1. Al₂NiTb(010) (No. 63): RPBE (remark: on (010), with the saddle 0.20 eV below the gas) activation barrier E_a for dissociating gaseous N₂ on the surface, calculated with the RPBE functional 0.00 eV
2. Ba₂LiP(0001) (No. 194): RPBE (remark: on (0001), nearest to Li and P) activation barrier E_a for dissociating gaseous N₂ on the surface, calculated with the RPBE functional 1.15 eV, dissociation barrier of adsorbed N₂ (RPBE) 1.85 eV, E_TS for N₂ dissociation in RPBE 1.15 eV, dissociative chemisorption energy of N₂ with fragments on neighbouring sites at the RPBE level -0.71 eV
3. C15 Ru₂La(111): RPBE activation barrier E_a for dissociating gaseous N₂ on the surface, calculated with the RPBE functional 0.21 eV, dissociation barrier of adsorbed N₂ (RPBE) 0.69 eV, non-dissociative N₂ adsorption energy with the RPBE functional -0.78 eV, dissociative chemisorption energy of N₂ with fragments on neighbouring sites at the RPBE level -1.68 eV